Simulation summary

PtTe5 in P2/m, (100) surface, 5.1 Å film | SevenNet-l3i5 (machine-learned potential) | γ_surf 0.11 J m⁻²